{"formula": "Zr3Ti2Sb3", "sg": "P63/mcm", "xc": "r2SCAN meta-GGA", "volume [Å³ per atom]": 21}